DFT results

Tl3Sm2TmSe6 (C2/m) was studied in r²SCAN+rVV10, where its valence-band separation E_v1 − E_v2 equals 1.02 eV.